Compound & Space group & System & Method & Remark & ΔE_sub [eV] \\
\hline
orthorhombic La₂Ni₃IrSn₄ & C222 & Ga-for-Sn substitution (site 2 of 3), 1 out of 12 & PBEsol & - & 0.10 \\
rhombohedral In₂Al₂P₃Sb & R3m & Sn-for-Sb substitution, 1 out of 4 & PET-MAD-S 1.6 (machine-learned potential) & - & 0.73 \\
hexagonal zirconium(II) oxide & P6̄2m & Rh-for-Zr substitution (6-fold site), 1 out of 18 & HSE06 & - & 5.19 \\
Heusler HfNi₂Sn & - & Nb-for-Hf substitution, 1 out of 8 & r2SCAN & - & 1.04 \\
orthorhombic Rb₂LiAsO₄ & Cmc2₁ & N-for-O substitution (site 3 of 3), 1 out of 24 & SevenNet-0+D3(BJ) (machine-learned potential) & - & 4.57 \\
tetragonal CaLaRu₂Sn₂ & P4mm & Ga-for-Sn substitution (site 2 of 2), 1 out of 8 & PET-OMat-S (machine-learned potential) & - & 0.22 \\
CaRu4Sn6 & I-42m & Al substituting for Sn (site 1 of 2), 1 in 18 & PBEsol & - & 0.43 \\
orthorhombic Pb₇HgTe₈ & Pmmm & Bi-for-Te substitution (site 1 of 5), 1 out of 16 & HSE06 & doubtful: it includes the strain energy of another functional's geometry & 1.73 \\
trigonal TaW₃S₂Se₆ & P3m1 & As-for-S substitution (site 2 of 2), 1 out of 6 & LDA & doubtful: it includes the strain energy of another functional's geometry & 2.32 \\
orthorhombic ZrPdSi & Pnma & Zn-for-Pd substitution, 1 out of 8 & LDA & doubtful: it includes the strain energy of another functional's geometry & 1.46 \\
hexagonal V₂CrB₆ & P6/mmm & Ta-for-vanadium substitution, 1 out of 12 & PBEsol & - & 0.49 \\
Li2Ag2TiS4 & I-42m & Zr substituting for Ti, 1 in 4 & r2SCAN+D3(BJ)-ATM & - & -0.31 \\
ZnSiO3 & Ibam & Bi substituting for Si, 1 in 8 & HSE06 & - & 7.92 \\
monoclinic AlBiS₂ & C2/m & Sn-for-Al substitution, 1 out of 8 & OFR2 & doubtful: it includes the strain energy of another functional's geometry & 2.23 \\
tetragonal TiRu₂NiAl₂ & P4mm & Mo-for-Ti substitution, 1 out of 4 & vdW-DF-cx & doubtful: it includes the strain energy of another functional's geometry & 1.93 \\
Ta3W4Cr & P4/mmm & Mn substituting for Cr, 1 in 4 & MACE-MPA-0 (machine-learned potential) & - & -0.08 \\
monoclinic KLiZnO₂ & C2/m & Cd-for-Zn substitution, 1 out of 6 & PBEsol+D3(BJ) & doubtful: it includes the strain energy of another functional's geometry & 1.28 \\
hexagonal Ni₃InSn₂ & P6/mmm & Mg-for-In substitution, 1 out of 6 & BEEF-vdW & - & -0.08 \\
YScCS & R3m & N substituting for C, 1 in 13 & r2SCAN & - & -2.70 \\
tetragonal Y₂FePt₃Ge₄ & P4̄m2 & Ir-for-Pt substitution (4-fold site), 1 out of 12 & PBEsol & - & 0.26 \\
Ta3W3Mo2 & Amm2 & Bi substituting for Ta (next to 2 Mo, 2 Ta and 4 W), 1 in 12 & PBEsol & - & 3.26 \\
tetragonal BeZnSe₂ & P4̄m2 & S-for-Se substitution, 1 out of 16 & PET-OMat-S (machine-learned potential) & - & -0.30 \\
stannite Cu₂HgSnSe₄ & I4̄2m & Pd-for-Cu substitution, 1 out of 8 & vdW-DF2 & doubtful: it includes the strain energy of another functional's geometry & 0.66 \\
MgHfBi & I4/mmm & Ti substituting for Hf, 1 in 10 & r2SCAN & - & 0.03 \\